Calculated properties

Crystal  Space group  System  Functional  Remark  Result
Zr2VMo2Ir  Cmcm, No. 63  -  MS-B86bl  doubtful: it includes the strain energy of another functional's geometry  energy of mixing from Zr2V3Ir and Zr2Mo3Ir in the P63/mmc structure -21.11 meV/atom
RuCuZn2  -  (110)-oriented slab, with a thickness of about 8 Å  PBEsol  -  computed band gap 0.00 eV
Ti4RuPd (101) surface  P4/mmm, No. 123  film thickness 11.7 Å  r2SCAN  -  work function 3.34 eV
Ti2Mo2S7Te  P3m1, No. 156  neutral Te-on-S antisite (site 6 of 7), 36-atom supercell, elemental reference states  HSE06+D3(BJ)  doubtful: it includes the strain energy of another functional's geometry  formation energy 0.90 eV
MnHg3Se4  P-43m, No. 215  Fe-for-Mn substitution, sublattice concentration 1/4  r2SCAN  -  density of states within about 0.4 eV of the Fermi level 0.110 states/eV per atom; spin polarisation near the Fermi level -78.63 %; net spin moment of the cell 19.03 μB; largest spin moment on one atom 4.373 μB
HfZr3N4  P4/mmm  (110) surface, 6.8 Å film  r2SCAN  -  work function 2.10 eV
Ti2TaP  Cmcm, No. 63  -  N12  -  volume 14.9 Å³ per atom
Ir5GaAl4  P4/mmm, No. 123  neutral Ir-on-Al antisite (site 2 of 2), 40-atom supercell, elemental reference states  r²SCAN+SOC  -  formation energy 3.78 eV
Mn3FeCo4  Pmm2, No. 25  -  rev-vdW-DF2  doubtful: it includes the strain energy of another functional's geometry  energy of mixing from Mn3Fe5 and Mn3Co5 in the Pmm2 structure 5.827 meV/atom
Sc5SiS5 (100) surface  C2/m, No. 12  film thickness 5.5 Å  r2SCAN  -  work function 3.91 eV
TiIrGe  P-62c, No. 190  neutral Ir vacancy defect (10-fold site), 36-atom supercell  SCAN  -  density of states within about 0.4 eV of the Fermi level 0.393 states/eV per atom
Ba2H2O2ClI  P3m1, No. 156  S-for-Cl substitution, sublattice concentration 1/4  HSE06  -  computed widest gap near the Fermi level 4.155 eV; computed gap between filled and empty levels 0.324 eV; net spin moment of the cell 1 μB; largest spin moment on one atom 0.514 μB
CdHgS2  P4/mmm, No. 123  -  r2SCAN  -  reflectance at 589 nm 30.24 %; refractive index at 589 nm 3.421; refractive index at 193 nm 1.325; extinction coefficient at 193 nm 1.675
YRhPdZn (110) surface  F-43m, No. 216  film thickness 4.5 Å  PBEsol  -  density of states within about 0.2 eV of the Fermi level 0.429 states/eV per atom
WRh5  P-62m, No. 189  -  HSE06  -  density of states within about 0.2 eV of the Fermi level 0.717 states/eV per atom
Ta2Ni2GeSi (010) surface  Pmc21, No. 26  film thickness 21.2 Å  HSE06  doubtful: it includes the strain energy of another functional's geometry  surface energy 2.74 J/m²
rock-salt neptunium monoarsenide  -  -  HSE06  -  computed band gap 0.00 eV
Cu3AsS4  I-42m, No. 121  Ge-for-Cu substitution (site 1 of 2), sublattice concentration 1/12  HSE06  -  density of states within about 0.4 eV of the Fermi level 0.096 states/eV per atom
Mg6Se2STe3  P31m, No. 157  -  r2SCAN  -  formation energy -1.26 eV per atom
Ca2Ga2O5  Ima2  Mn substituting for Ca, 1 in 8  HSEsol  -  computed widest gap near the Fermi level 3.505 eV; computed gap between filled and empty levels 3.505 eV; net spin moment of the cell 5 μB; largest spin moment on one atom 4.385 μB
φ-AgIn2 (100) surface  I4/mcm, No. 140  film thickness 13.6 Å  BEEF-vdW  -  density of states within about 0.2 eV of the Fermi level 0.461 states/eV per atom
Ba3AsPO2Se6  P3m1, No. 156  -  LDA  doubtful: it includes the strain energy of another functional's geometry  energy of mixing from Ba3P2O2Se6 and Ba3As2O2Se6 in the P-3m1 structure 1.758 meV/atom
La2YSc (11-20) surface  R3m, No. 160  film thickness 3.5 Å  r²SCAN+SOC  -  work function 2.72 eV
Sr12Ag2MgIn  Cmmm, No. 65  -  MACE-MPA-0 (machine-learned potential)  -  volume 44.0 Å³ per atom
Y2AuSi2 (100) surface  P4/mbm, No. 127  film thickness 13.6 Å  v2-sregTM  -  work function 3.09 eV
SrAg4  I4/mmm  neutral Ag vacancy (5-fold site), 25-atom cell, Ag-rich  PET-OMAD-S (machine-learned potential)  -  formation energy 0.62 eV
Pd5SnSe2  I4/mmm, No. 139  two-dimensional structure, 2 monolayers  r²SCAN+D3(BJ)  -  cleavage energy 0.68 J/m²
TaNbV2O6  R3  -  HSE06  -  density of states within about 0.4 eV of the Fermi level 0.156 states/eV per atom; spin polarisation near the Fermi level -99.87 %; largest spin moment on one atom 2.152 μB
CoPt3Ni2 (100) surface  C2/m, No. 12  film thickness 6.5 Å  r2SCAN  -  mean distance to the nearest neighbour 2.602 Å; distance between the film's outermost nuclei 4.310 Å; shortest distance between two atoms 2.592 Å
RuCo2Pt2Al5  Amm2, No. 38  -  r²SCAN+rVV10  -  density of states within about 0.4 eV of the Fermi level 0.338 states/eV per atom
AuIn  P63/mmc, No. 194  -  HSE06  -  density of states within about 0.4 eV of the Fermi level 0.351 states/eV per atom
V3WMn4  Pmmm, No. 47  Fe-for-Mn substitution (next to 6 Mn, 6 V and 2 W), sublattice concentration 1/16  r2SCAN  doubtful  lattice constant a 2.972 Å; lattice constant b 4.252 Å; lattice constant c 8.535 Å; mean distance from the doped site to its 14 nearest neighbours 2.768 Å; change in volume per atom 11.70 %